First-principles data

1. adsorbate-free Mo(110), Mo atom (bonded to 4 N, and to 2 Mo of the surface) of intact adsorbed Mo(NtBu)2(NMe2)2, at a coverage of 0.65/nm²: r²SCAN ΔSCF on r²SCAN+rVV10 geometries (remark: its lab check passed, but had no case like this; at best metastable, as a reacted form is lower; less sure for a transition metal in a compound) core-level Mo 3d5/2 binding energy (from the Fermi level, calibrated to one measured line) 228.27 eV, core-level Mo 3d5/2 binding-energy shift (relative to the substrate's own line) 0.37 eV, initial-state part of the Mo 3d5/2 shift (relative to the substrate's own line) 0.51 eV, final-state (screening) part of the Mo 3d5/2 shift (relative to the substrate's own line) -0.14 eV